Computed values

We ran r2SCAN on an In atom (bonded to 5 O; 2.41 Å from the defect) at an O vacancy holding two H (charge +2; as one H on metal and a hydroxyl; the missing O was bonded to 2 Ga and 1 Zn; nearest metals Ga at 2.0 Å, Zn at 2.1 Å, Ga at 2.5 Å, Ga at 3.1 Å and In at 3.4 Å) in amorphous InGaZnO₄ (remark: not checked against measurements; a learned potential made the glass; without the cell's charged background, about 0.2 eV higher per unit of positive charge; with the core hole its sign may differ) and found that its initial-state In 1s binding energy relative to the average for indium in the defect-free film is 0.33 eV and its ΔE_B(In 1s, initial state) with respect to the same site in the defect-free cell is 0.56 eV. When Pt at the Si position in quartz (SiO₂) [P3₂21, #154] (charge +1, spin 1/2, about C2 symmetry, nucleus: Pt with 4 O at 1.83 to 1.89 Å, part of the defect and with the most spin) is calculated with DD-PBE0 on HSE06 geometries (remark: transition-metal guests' couplings missed their lab check; the ground state is unsure; the orbital term is left out, and may be large), the ¹⁹⁵Pt dipolar hyperfine constant A_dip (A_∥ = A_iso + 2A_dip) is -44.6 MHz.